Within DFT-PBEsol, a Zn atom occupying a Mo lattice site in hexagonal molybdenum phosphide (1 in 27) is found to have a density of states within about 0.4 eV of the Fermi level of 0.396 states/eV per atom.
In<sub>5</sub>PAs<sub>2</sub>Sb<sub>2</sub>(100) surface in I-4m2 (8.8 Å film) was studied in DFT (LDA) (remark: doubtful: it includes the strain energy of another functional's geometry), where its surface energy equals 0.59 J/m².
Ba<sub>4</sub>SnPbBi<sub>5</sub> in Pm was studied in WC (remark: doubtful: it includes the strain energy of another functional's geometry), where its energy of mixing from Ba4Sn2Bi5 and Ba4Pb2Bi5 in the P2/m structure equals 1.009 meV/atom.
Within optB88-vdW, a Ru atom occupying a Si lattice site in beta-NaFeO2-type magnesium silicon nitride (1 in 8) is found to have a calculated gap between filled and empty levels of 0.892 eV.
Within PET-OMat-S (machine-learned potential), Hf<sub>4</sub>ZrSc<sub>3</sub>Al<sub>12</sub> in P1 is found to have a transverse speed of sound in a polycrystal of 3.277 km/s and an elastic Debye temperature of 407.7 K.
Within DFT (r2SCAN), a neutral B interstitial in Pt5Pd in P4/mmm (24-atom cell, Pt-rich) is found to have a defect formation energy of -0.50 eV.
Within HISS, a Cr atom occupying a vanadium lattice site in calcium metavanadate in C2/m (25% Cr) (remark: doubtful) is found to have a calculated widest gap near the Fermi level of 4.160 eV.
scandium sesquisulfide(010) surface in Fddd (10.3 Å film) was studied in DFT (LDA) (remark: doubtful: it includes the strain energy of another functional's geometry), where its surface energy equals 0.69 J/m².